r2SCAN+U+rVV10 gives CrNbO5 (space group C2) a cell volume per atom of 12 Å³/atom.
r2SCAN+rVV10 predicts that ScB3S6 (space group P321) has a cell volume per atom of 22 Å³/atom.